Crystal & Symmetry & System & Functional & Remark & Result \\
\hline
Ru$_{2}$B$_{3}$ & P6$_{3}$/mmc & - & r2SCAN & - & N(E) within ~0.2 eV of E$_{F}$ 0.193 states/eV per atom \\
YSc4N5 & C2/m & -2% biaxial strain in the (001) plane & r2SCAN & - & lattice parameter along the a axis 10.56 angstrom; b lattice parameter 3.180 angstrom; lattice parameter c 7.992 angstrom; density 4.780 g/cc; ⟨d$_{NN}$⟩ 2.224 angstrom; shortest N nearest-neighbour distance 2.196 angstrom \\
CoAg$_{2}$Al & P3m1 & under an applied pressure of 15 GPa & PBEsol & - & lattice parameter along the a axis 2.717 angstrom; lattice parameter c 8.312 angstrom; density 9.426 g/cc; ⟨d$_{NN}$⟩ 2.490 angstrom; shortest Co nearest-neighbour distance 2.340 angstrom; maximum distance from Co to its first-shell neighbors 2.717 angstrom \\
cesium hexabromoselenate & Fm$\bar{3}$m & +1% (001) biaxial strain & PBE & - & elastic strain energy 0.458 meV/atom; mean in-plane stress (negative in compression) 0.197 GPa \\
CuMnO$_{2}$ & P$\bar{1}$ & - & PBE & doubtful & harmonic average of the effective mass of holes over crystal directions 3.161 m_0 \\
IrPtAl$_{2}$ & P4/mmm & - & PBE & - & ΔH$_{f}$ -0.92 eV atom⁻¹ \\
LaTa$_{3}$O$_{9}$ & C2/m & uniaxial strain ∥ [010]: -1% & PBEsol & doubtful & m$_{e}$* 0.46 m_0 \\
LaY$_{5}$Al$_{2}$O$_{12}$ & Cm & shear strain of +3.38% between the [001] and [010] directions & PET-MAD-S 1.6 (machine-learned potential) & - & elastic strain energy 2.698 meV/atom; stress in shear 1.892 GPa \\
PtNi$_{3}$Al$_{4}$ & Cmmm & shear strain of +3% between the [001] and [010] directions & MACE-MPA-0 (machine-learned potential) & - & elastic strain energy 3.633 meV/atom; stress in shear 3.056 GPa \\
La$_{2}$CoZrO$_{6}$ & P4/mmm & - & PBE & - & N(E) within ~0.2 eV of E$_{F}$ 0.110 states/eV per atom; spin polarization near E$_{F}$ 36.40 %; max. atomic spin moment m$_{s}$ 0.936 μ_B \\
KBiPb$_{2}$O$_{6}$ & I$\bar{4}$2m & - & HSEsol & - & computed minimum direct band gap 1.713 eV \\
Mo$_{2}$WN$_{3}$ & Cmc2$_{1}$ & - & r2SCAN & - & volume 10.0 Å^3/atom \\
antimony tetroxide & Fm$\bar{3}$m & - & LAK & - & N(E) within ~0.2 eV of E$_{F}$ 0.479 states/eV per atom; Fermi velocity averaged over the Fermi surface 3.761 10⁵ m/s; relative total energy (C2/c phase taken as zero) 593.8 meV/atom \\
tetragonal perovskite potassium niobate & - & uniaxial strain ∥ [100]: +1.6% & LDA & - & computed minimum direct band gap 2.316 eV \\
HgMnSSe & P3m1 & in the HgZnSSe lattice & WC & - & magnetization M 1.25 μB/atom \\
ordered W$_{0.5}$Mo$_{0.5}$S$_{2}$ & P$\bar{6}$m2 & +1.5% (0001) biaxial strain & PET-OMat-S+D3(BJ) (machine-learned potential) & without LO-TO splitting & highest phonon wavenumber at q = 0 (without LO–TO splitting) 456 cm⁻¹ \\